Compound	Symmetry	System	Theory	Remark	Result
amorphous Al2O3 between W(110) electrodes with 6.2 more O per nm²	-	W atom (bonded to 1 O at 2.24 Å and 10 W at 2.65 to 3.28 Å; bonded to the added W; in the electrode's outer plane) at W on Al's site (2.4 Å into the amorphous Al2O3 from the electrode's outer plane) in a stack	r²SCAN	one small model of the interface; the stack has a lower, rebuilt form; includes a wider rearrangement of the stack	Bader charge of W (ground state) 0.39 e
Ni2Al3	P-3m1	W migration by the vacancy mechanism, on Ni's site, paired with a vacancy of Ni	r²SCAN	-	Bader charge of W (in the lowest state) -3.23 e; magnetic moment of W (in the lowest state) 0 μB; relaxation volume (in the lowest state) 7.1 Å³; shortest W-Al distance (in the lowest state) 2.54 Å; shortest W-Ni distance (in the lowest state) 2.79 Å
bare W(110) slab	-	surface W atom (bonded to 10 W, and to Si and I of the adsorbate; 0.1 Å above the adsorbate-free surface's top heavy atom; one of 2 alike) beside reacted SiI4 (split into Si (on W) and 4 × I (on W)), 0.88 nm⁻² coverage	r²SCAN on r²SCAN+rVV10 geometries	other products may be lower	Bader charge of W (ground state) 0.05 e; Bader charge of W (with the core hole, counting its charge) -0.59 e; range of the initial-state W 4f7/2 shifts over the like atoms (highest less lowest) 0.21 eV
hydroxyl-covered (0001) face of alpha-Al2O3 bearing 15.3 bridged OH groups per square nanometre	-	W atom (in Cl4W; bonded to 4 Cl, and to O of the surface) of the adsorbed product of the step O-H* + WCl5 → O-WCl4* + HCl, 0.73 nm⁻² coverage	r²SCAN on r²SCAN+rVV10 geometries	the product may have lower forms	Bader charge of W (ground state) 2.32 e; local spin moment of W (ground state) 0.81 μB
bare Mo(110) slab	-	W atom (in C10H24N3W; bonded to 3 N, and to Mo of the surface) of reacted W(NtBu)2(NMe2)2 (split into C10H24N3W (on Mo) and C2H6N (on Mo)), 0.65 nm⁻² coverage	r²SCAN on r²SCAN+rVV10 geometries	other products may be lower	Bader charge of W (ground state) 1.44 e; Bader charge of W (with the core hole, counting its charge) 1.02 e; adsorbate's gain of Bader electrons with the core hole (which overstates the charge transfer) 1.14
iridium (Ir)	Fm-3m	cleavage along a (111) plane doped with W at Ir sites, 1 W per 4 primitive in-plane unit cells (planar density 3.91 × 10¹⁴ cm⁻²), electrically neutral cell, cleaved between layers initially 2.22 Å apart, W on the relaxed fracture surface	r²SCAN	-	Bader charge of W 1.18 e; shortest W-Ir distance 2.636 Å; height of W above the outermost host atom -0.03 Å
purple gold (AuAl2)	Fm-3m	vacancy-assisted W migration, Al-site substitutional–vacancy pair, vacancy also on the Al site	r²SCAN	-	Bader charge of W (at the transition state) 0.45 e; magnetic moment of W (at the transition state) 1.59 μB; relaxation volume (at the transition state) 0.7 Å³; shortest W-Au distance (at the transition state) 2.58 Å; shortest W-Al distance (at the transition state) 2.77 Å
bare Pt(111) slab	-	W atom (in C5O5W; bonded to 5 C, and to 2 Pt of the surface) of the adsorbed product of the step W(CO)6 → W(CO)5* + CO*, 0.94 nm⁻² coverage	r²SCAN on r²SCAN+rVV10 geometries	the program warned about the relaxation's electronic state; the product may have lower forms	Bader charge of W (ground state) 1.62 e; Bader charge of W (with the core hole, counting its charge) 1.23 e; adsorbate's gain of Bader electrons with the core hole (which overstates the charge transfer) 1.04
TiN(100) (clean surface)	-	W atom (in F4W; bonded to 4 F, and to N and 2 Ti of the surface) of the adsorbed product of the step WF5* → WF4* + F* (earlier: WF6 dissociates at its bond to F), 0.86 nm⁻² coverage	r²SCAN on r²SCAN+rVV10 geometries	the product may have lower forms	Bader charge of W (ground state) 1.82 e; Bader charge of W (with the core hole, counting its charge) 1.50 e; adsorbate's gain of Bader electrons with the core hole (which overstates the charge transfer) 1.22
RuSi	Pm-3m	W migration by the vacancy mechanism, on Si's site, paired with a vacancy of Si	r²SCAN	-	Bader charge of W (at the transition state) 0.17 e; magnetic moment of W (at the transition state) 0 μB; relaxation volume (at the transition state) 9.5 Å³; shortest W-Si distance (at the transition state) 2.33 Å; shortest W-Ru distance (at the transition state) 2.41 Å
clean monoclinic ZrO2(-111) surface	-	W atom (in Cl5W; bonded to 5 Cl, and to O of the surface) of reacted WCl6 (split into Cl5W (on O and Zr) and Cl (on Zr)), 0.75 nm⁻² coverage	r²SCAN on r²SCAN+rVV10 geometries	other products may be lower	Bader charge of W (ground state) 2.60 e
Si(100)-p(2×2) (clean, buckled dimers)	-	W atom (in Cl3W; bonded to 3 Cl, and to 4 Si of the surface) of reacted WCl5 (split into Cl3W (on Si) and 2 × Cl (on Si)), 0.85 nm⁻² coverage	r²SCAN on r²SCAN+rVV10 geometries	other products may be lower; less sure, as electrons probably drifted into a level that the hole pulls down	Bader charge of W (with the core hole, counting its charge) 0.81 e; local spin moment of W (with the core hole) 1.39 μB; adsorbate's gain of Bader electrons with the core hole (which overstates the charge transfer) 1.00
bare, unpassivated (001) surface of the C54 polymorph of TiSi2	-	W atom (bonded to 4 N, and to 2 Si of the surface) of intact adsorbed W(NtBu)2(NMe2)2, 0.64 nm⁻² coverage	r²SCAN on r²SCAN+rVV10 geometries	the thin slab distorts; the surface is metastable, as it has a lower form; partly dissociated, with a bond stretched by over 18%; a bond of the surface opens	Bader charge of W (ground state) 1.78 e; Bader charge of W (with the core hole, counting its charge) 1.33 e; adsorbate's gain of Bader electrons with the core hole (which overstates the charge transfer) 1.13